DFT results

With DFT-HSE06, we obtain for a substitutional Al impurity at the Ga site (Al_Ga) in cubic AuGaZr6 (No. 200) (1 in 4) a substitution energy of 0.3 eV.
With BEEF-vdW, we obtain for a substitutional Zn impurity at the Ga site (Zn_Ga) in hexagonal C2GaNb3 (No. 194) (1 in 8) (remark: doubtful: it includes the strain energy of another functional's geometry) a substitution energy of 0.5 eV.
Calculations on Hf substituting for Sn in Cu2ZnSnSe4 (I-42m) (1 in 5) with DFT-r2SCAN yield a substitution energy of -2.2 eV.
Calculations on a substitutional B impurity at the C site (B_C) in hexagonal CCr2N3W2 (No. 187) (1 in 4) with DFT-r2SCAN yield a substitution energy of -0.2 eV.